Simulation summary

1. HfO2 in Pca21, Ti on Hf's site, charge +1, spin 1/2, about C1 symmetry, nucleus: Hf with 7 O at 2.02 to 2.22 Å, 3.16 Å from the atom with the most spin: HSE06 (remark: hardly checked against measurements for such a metal; a lower, rearranged state exists; the electron may be partly the host's own; the isotropic part lacks core polarization) ¹⁷⁷Hf principal hyperfine coupling constant (smallest in magnitude) -4.72 MHz, ¹⁷⁷Hf A-tensor eigenvalue of intermediate magnitude -5.14 MHz, principal component of A(¹⁷⁷Hf) with the largest absolute value -5.40 MHz